Calculated properties

Q: What does r²SCAN give for NaMoS2 (F-43m)?
A: The formation energy is -0.98 eV/atom.

Task: estimate the r²SCAN result for Be3SiB2 (I-42d).
Answer: calculated density 2.48 g/cm^3 and E_coh 4.80 eV/atom

Task: estimate the r²SCAN result for LiCaInF6 (P-31c).
Answer: volume per atom 13.2 A^3/atom

Q: What does r²SCAN give for LiLu3Co2C3 (Cccm) (nonmagnetic calculation)?
A: The calculated density is 8.82 g/cm^3, the E_coh is 5.45 eV/atom and the electronic DOS g(EF) is 0.41 per eV per atom.

Q: What does HSEsol give for Na4SI2 (I4/mmm)?
A: The formation energy is -1.19 eV/atom.

Task: estimate the r²SCAN result for Li3VS4 (Pmn2_1).
Answer: calculated density 1.96 g/cm^3 and E_coh 3.90 eV/atom

Q: What does HSE06 give for KAgO2 (Cmcm)?
A: The theoretical band gap is 2.66 eV.

Task: estimate the PBE result for ordered LiHg0.5Cd0.5OBr0.5Cl0.5 (Pmma).
Answer: volume per atom 19.1 A^3/atom